Computed values

Crystal & Symmetry & Theory & Shear modulus [GPa] & Young's modulus [GPa] & Poisson ratio & Density [g/cm³] & Hydrostatic bulk modulus [GPa] & Universal anisotropy index \\
\hline
tetragonal Cu8BaAs4 & #87 & DFT-r2SCAN & 33.2 & 88.2 & 0.33 & 7.33 & 86.2 & 0.76 \\
tetragonal Pt6ZrY & #123 & DFT-r2SCAN & 90.0 & 236 & 0.31 & 16.8 & 210 & 0.36 \\
Mg3Pd2PtGa3 & P-62m & DFT-r2SCAN & 23.6 & 65.8 & 0.39 & 7.53 & 101 & 3.9 \\
triclinic Ge2S5 & #2 & r2SCAN+rVV10 & 7.7 & 19.1 & 0.23 & 2.91 & 11.2 & 1.9 \\
trigonal Bi2PrLi3 & #164 & DFT-r2SCAN & 30.2 & 72.5 & 0.20 & 6.68 & 39.9 & 1.1 \\
triclinic H3OAsF6 & #2 & r2SCAN+rVV10 & 14.3 & 34.6 & 0.21 & 3.25 & 18.4 & 1.4 \\
tetragonal SnAuMg2La & #107 & DFT-r2SCAN & 29.7 & 77.0 & 0.30 & 6.73 & 63.7 & 0.21 \\
Fe2VGa & Fm-3m & DFT-r2SCAN & 97.0 & 242 & 0.25 & 7.93 & 159 & 0.60 \\
trigonal In2Pd4Mg3 & #164 & DFT-r2SCAN & 28.4 & 78.1 & 0.38 & 7.91 & 105 & 11 \\
tetragonal Ru2MnTi & #123 & DFT-r2SCAN & 116 & 295 & 0.27 & 9.11 & 218 & 0.08 \\
orthorhombic Ga5Co6Mg & #71 & DFT-r2SCAN & 96.7 & 238 & 0.23 & 8.43 & 147 & 0.36 \\
tetragonal AlRh4Ca2Si3 & #115 & DFT-r2SCAN & 49.5 & 133 & 0.34 & 5.95 & 138 & 0.31 \\
orthorhombic IO2F & #19 & r2SCAN+rVV10 & 21.8 & 52.0 & 0.20 & 5.21 & 27.6 & 0.80 \\
orthorhombic Ga3PtSc2YGe2 & #38 & DFT-r2SCAN & 44.3 & 116 & 0.30 & 7.35 & 97.4 & 1.4 \\
tetragonal Al16Ni3Sc4 & #123 & DFT-r2SCAN & 68.6 & 169 & 0.23 & 3.50 & 105 & 0.28 \\
LaPtSbO6 & P312 & DFT-r2SCAN & 54.0 & 145 & 0.34 & 7.30 & 145 & 0.58 \\
monoclinic Ag2Y3Si4 & #12 & DFT-r2SCAN & 57.1 & 143 & 0.25 & 5.44 & 91.9 & 0.25 \\
HfZr2IrCu2Al3 & Amm2 & DFT-r2SCAN & 73.3 & 188 & 0.28 & 8.40 & 146 & 0.66 \\
cubic Fe8LaSr7O24 & #221 & r2SCAN+U & 99.9 & 250 & 0.25 & 5.71 & 169 & 0.08 \\
Ca5Pd2In & I4/mcm & DFT-r2SCAN & 19.1 & 49.1 & 0.28 & 3.88 & 37.6 & 0.78 \\
tetragonal Tb2Ba3O5Cl2 & #139 & DFT-r2SCAN & 33.2 & 86.5 & 0.30 & 5.93 & 70.6 & 0.70 \\
tetragonal AuRh2Y2 & #127 & DFT-r2SCAN & 31.8 & 87.5 & 0.38 & 9.61 & 117 & 0.27 \\
Ir2GeAs & Pmc21 & DFT-r2SCAN & 79.3 & 209 & 0.32 & 14 & 192 & 0.28 \\
orthorhombic AuBa2Se & #63 & r2SCAN+rVV10 & 15.6 & 40.7 & 0.31 & 6.56 & 34.3 & 0.76 \\